With r2SCAN+rVV10, we obtain for a Si dangling bond bonded to two O atoms and one Si atom near the interface between SiO₂ and Si(001) in model 2 (0.9 Å into the amorphous SiO2 from interface 1, total charge 0, reaction: Si-H + H2O → Si-OH + H2) (remark: one path at one site in one model; not checked against measurements) an initial state (IS) energy with the noninteracting neutral passivated defect and H₂O gas molecule as the reference of -0.44 eV and a transition state (TS) energy with the non-interacting neutral passivated defect and H₂O gas molecule as the reference of 1.01 eV.
With HSE, we obtain for a Si dangling bond (backed by three Si) near the interface of SiO2 on Si0.75Ge0.25(001) strained to Si (0.8 Å into the Si0.75Ge0.25 from interface 2, total charge 0, reaction: Si-F + H2O → Si-OH + HF) (remark: one path at one site in one model; may include a change elsewhere in the stack; not checked against measurements) an initial state (IS) energy with the noninteracting neutral passivated defect and H₂O gas molecule as the reference of 0.69 eV, a transition state (TS) energy with the non-interacting neutral passivated defect and H₂O gas molecule as the reference of 1.37 eV and a ΔE of the final state (reference: passivated site alone at q = 0 and free H₂O) of 0.98 eV.
Calculations on an As DB (AsGaIn back-bonded) near Al₂O₃/In₀.₅Ga₀.₅As(001) with As termination (1.3 Å into the In0.5Ga0.5As from interface 1, the upper As-terminated (001) face of In0.5Ga0.5As against Al2O3, total charge 0, reaction: As-H + H2O → As-OH + H2) with HISS (remark: one path at one site in one model; an end point may not be fully relaxed; not checked against measurements) yield an initial state (IS) energy with the noninteracting neutral passivated defect and H₂O gas molecule as the reference of -0.31 eV and a ΔE of the final state (reference: passivated site alone at q = 0 and free H₂O) of 0.39 eV.
Calculations on silicon dangling bond backed by one germanium, one oxygen and one silicon atom near the interface of HfO₂/SiO₂ on Si₀.₇₅Ge₀.₂₅(001) strained to the silicon lattice (0.6 Å into the Si0.75Ge0.25 from interface 1, the upper (001) face of Si0.75Ge0.25 against SiO2, total charge 0, reaction: Si-H + H2O → Si-OH + H2) with HSE (remark: one path at one site in one model; the molecule starts bonded to another atom; not checked against measurements) yield an initial state (IS) energy with the noninteracting neutral passivated defect and H₂O gas molecule as the reference of -1.46 eV.
Calculations on Si_2O≡Si dangling bond near the interface in Si(001)/SiO₂/HfO₂ (0.6 Å into the Si from interface 1, the upper (001) face of Si against SiO2, total charge 0, reaction: Si-H + H2O → Si-OH + H2) with HISS (remark: one path at one site in one model; the molecule starts bonded to another atom; not checked against measurements) yield an initial state (IS) energy with the noninteracting neutral passivated defect and H₂O gas molecule as the reference of -1.59 eV.
Calculations on trivalent Si center back-bonded to two Si atoms and one O atom near the Si(001)/Al₂O₃ interface (0.6 Å into the Si from interface 1, the upper (001) face of Si against Al2O3, total charge 0, reaction: Si-H + H2O → Si-OH + H2) with r²SCAN (remark: one path at one site in one model; not checked against measurements) yield an initial state (IS) energy with the noninteracting neutral passivated defect and H₂O gas molecule as the reference of -0.27 eV, a transition state (TS) energy with the non-interacting neutral passivated defect and H₂O gas molecule as the reference of 1.04 eV and a ΔE of the final state (reference: passivated site alone at q = 0 and free H₂O) of -0.26 eV.